DFT results

Q: What does B2GP-PLYP-D3(BJ)//ωB97X-D3(BJ) give for the dissociative attachment of a free electron to CrOCl₂ (gas phase, products CrCl₂⁻ and O) (remark: not checked against measurements; spin-contaminated)?
A: The 0 K thermochemical threshold energy is 2.20 eV.